A two-dimensional crystal of 3R-GaSe (1 layer) was studied in r2SCAN+D3(BJ), where its electron affinity χ equals 3.60 eV. Experimentally, GaSe (phase not stated) has an electron affinity of 3.35 eV. The (11-20) surface of layered LiCoO2 in R-3m (7.1 Å film) was studied in PBE, where its work function equals 4.38 eV. Measurements on LiCoO2 (R-3m) find a work function of 4.36 eV (p-type).